Computed values

* Pd5LaP2 [#71]: DFT (r2SCAN) density of states at the Fermi level 0.48 per eV per atom
* Cu(BF4)2 [C2/m]: r2SCAN+U+rVV10 ΔE_hull 42 meV atom⁻¹, calculated density 3.15 g/cm3
* IrCoTa [#194]: DFT (r2SCAN) d ln M/d ln V 4.04, hydrostatic bulk modulus 275 GPa
* VO [#59]: r2SCAN+U V-site Vzz 0.44 ×10²¹ V/m², EFG asymmetry parameter η at the V site 0.71, absolute value of eQV_zz/h at the vanadium nucleus 0.558 MHz, highest pure quadrupole resonance frequency of vanadium 0.113 MHz, O-site Vzz -0.42 ×10²¹ V/m², EFG asymmetry parameter η at the O site 0.74
* ZrHfAs [#62]: DFT (r2SCAN) worst-axis ρ0λ 27.9 ×10⁻¹⁶ Ω m²
* Pa2SeBr8 [#12]: r2SCAN+rVV10 hole DOS effective mass 2.9 m0, Nv at 300 K 1.3e+20 cm⁻³, energy separation between the two highest valence bands 0.35 eV
* CuCs2BrCl3 [#107]: r2SCAN+U+rVV10 ΔEf -1.57 eV per atom
* Pd5B [P21/c]: DFT (r2SCAN) single-crystal elastic constant C44 42.4 GPa, single-crystal elastic constant C55 45.8 GPa, single-crystal elastic constant C66 46.5 GPa, single-crystal elastic constant C15 4.8 GPa, single-crystal elastic constant C25 -5.3 GPa, single-crystal elastic constant C35 -6.8 GPa
* Y2NiAs [Amm2]: DFT (r2SCAN) free-carrier plasma frequency 2.95 eV, root-mean-square Fermi velocity 3.71 ×10⁵ m/s, resistivity–mean free path product (ρλ) 22.2 ×10⁻¹⁶ Ω m², smallest intraband plasma frequency 2.16 eV, largest principal plasma frequency 3.86 eV, figure of merit ρλ along the optimal transport axis 14.3 ×10⁻¹⁶ Ω m²
* strontium-intercalated graphite (SrC6): DFT (r2SCAN) density of states at the Fermi level 0.23 per eV per atom
* Co2VScSb2 [#31]: DFT (r2SCAN) single-crystal elastic constant C44 72.5 GPa, single-crystal elastic constant C55 67.3 GPa, single-crystal elastic constant C66 89.2 GPa
* HoAgCs2Cl6 [#225]: r2SCAN+rVV10 energy separation between the two highest valence bands 0.00 eV
* AlZn2BaSi [#44]: DFT (r2SCAN) L* (CIELAB colour) 78, CIELAB a* (+ red, − green) -2, colour coordinate b* -3, CIELAB chroma C* 4
* Ga2RuMgBa [#123]: DFT (r2SCAN) mean atoms-in-molecules (AIM) charge on Ba 1.14 e, mean atoms-in-molecules (AIM) charge on Mg 1.30 e, mean atoms-in-molecules (AIM) charge on Ru -2.07 e, mean atoms-in-molecules (AIM) charge on Ga -0.19 e
* RuCo4Sc5 [#123]: DFT (r2SCAN) mean atoms-in-molecules (AIM) charge on Sc 1.43 e, mean atoms-in-molecules (AIM) charge on Co -1.38 e, mean atoms-in-molecules (AIM) charge on Ru -1.65 e
* In2FeS4 [#121]: r2SCAN+rVV10 me* 0.43 m0